hydroxylated monoclinic ZrO2(-111), with 4.5 bridging OH per nm², surface Zr atom (bonded to 6 O; 1.3 Å below the adsorbate-free surface's top heavy atom) beside the adsorbed product of the step O-H* + (O)2Zr(C5H5)(NMe2)* → (O)3Zr(C5H5)* + HNMe2 (earlier: ZrCp(NMe2)3 binds at O-H and loses NMe2 as HNMe2, then the grafted group loses NMe2 as HNMe2 to another O-H), coverage 0.75 per nm²; r2SCAN on r2SCAN+rVV10 geometries (remark: the product may have lower forms); net Bader charge of the zirconium atom in the ground state 2.62 e; q_Bader(Zr) with the core hole (hole charge included) 2.66 e